DFT results

crystal; symmetry; case; method; remark; result
tetragonal TiRh5Ga4; P4/mmm; (110) slab, 8.3 Å film; PBEsol; -; vacuum work function 4.8 eV
Ta2Nb; -; slab model of the (10-10) surface, about 12 Å thick ({211} on the underlying cubic axes), with V for the outermost Ta; PBEsol; -; "mean nearest-neighbour distance 2.655 Å; thickness t measured between outermost atomic centres 10.01 Å; nearest-neighbour separation between a substitutional atom and the host film 2.511 Å"
orthorhombic NbWMo2; Immm; (100) slab, 7.9 Å film; HISS; -; DOS near E_F (about ±0.2 eV) 0.563 states/eV per atom
trigonal BaNbRhO6; P312; (11-20) slab, 7.9 Å film; HSE06; -; calculated E_gap 1.5 eV
tetragonal Cd4ZnTe5; I-4; -; PBEsol; -; compression modulus 43 GPa
PdCu8; -; slab model of the (100) surface, about 12 Å thick ({110} on the underlying cubic axes), with Ag for the outermost Cu; r2SCAN; -; vacuum work function 4.2 eV
monoclinic Ta2Nb2As5P3; Cm; neutral arsenic-on-tantalum antisite (next to 4 As, 1 Nb, 4 P and 2 Ta), 36-atom cell; PBEsol; -; calculated HOMO-LUMO gap 0.000 eV
monoclinic Ca2PbBr6; C2/m; -; LDA; -; effective mass of electrons 0.71 m₀
orthorhombic La5IrGa2; Pbam; (100) slab, 15.8 Å film; HSE12s; -; vacuum work function 2.5 eV
orthorhombic Sc2ZrNiCu2Ga3; Amm2; -; r2SCAN; -; DOS near E_F (about ±0.4 eV) 0.469 states/eV per atom
monoclinic Cs2Zn2STe2; C2/m; (110) slab, 8.2 Å film; LDA; doubtful: it includes the strain energy of another functional's geometry; surface energy 0.3 J m-2
monoclinic TeSe5; C2; (100) slab, 15.8 Å film; LDA; -; VBM depth below vacuum 5.6 eV
monoclinic GaB2P3; Cm; neutral vacancy on the boron sublattice (site 4 of 4), 24-atom cell; PBEsol; doubtful: the cell, or its vacuum, may be too small for this result; "calculated width of the largest electronic gap close to E_F 0.659 eV; calculated HOMO-LUMO gap 0.000 eV"
Ba2YOsO6; Fm-3m; (110) surface, 8.8 Å film; r2SCAN; not the ground state; vacuum work function 3.4 eV
orthorhombic RbNa2AuO2; Pnnm; -; HSE06; -; calculated E_gap 3.5 eV
Rh2O3(II)-type Al2O3; -; zirconium at the aluminum position, 1 in 16; r2SCAN; doubtful: differences from other cells or methods may come from unequal k-meshes, smearings or other settings; highest spin moment of any atom 0.477 μ_B
tetragonal BaFe2Se4; I4/m; (101) slab, 4.3 Å film; vdW-DF-cx; "not the ground state; doubtful"; vacuum work function 4.2 eV
orthorhombic GdSI; Pmmn; 2D sheet, 1 layer; HSE06+D3(BJ); doubtful: it includes the strain energy of another functional's geometry; E_form -2.1 eV/atom
Ir8Rh; -; slab model of the (100) surface, about 8 Å thick ({110} on the underlying cubic axes), with Ni for the outermost Ir; HSE06; doubtful; vacuum work function 4.3 eV
rhombohedral SrMoF6; R-3; oxygen at the fluorine position, 16.7% O; HISS; -; "total spin moment m_s of the cell 1 μ_B; highest spin moment of any atom 0.539 μ_B"
tetragonal FeGaAl; I4mm; neutral iron-on-gallium antisite, 27-atom cell; r2SCAN; -; "mean outward NN displacement Δr around the defect -0.017 Å; maximum host-atom displacement 0.102 Å"
orthorhombic Sr2ScPt4Zn3; C222; aluminum at the zinc position (5-fold site), 1 in 9; HSE06; -; DOS near E_F (about ±0.4 eV) 0.344 states/eV per atom
Nb2Te3; P21/m; neutral Te vacancy (5-fold site), 30-atom cell, Te-rich; PET-MAD-S 1.6 (machine-learned potential); -; defect formation energy 3.2 eV
monoclinic V7W2Mo2; C2/m; (100) slab, 5.4 Å film; HSE03; -; DOS near E_F (about ±0.2 eV) 0.822 states/eV per atom